Simulation summary

formula; case; theory; ΔE_mix vs. isostructural 2D MoTe₂ and 2D MoSe₂ [meV atom⁻¹]
Mo₂TeSe₃; freestanding sheet; PBEsol; -18.35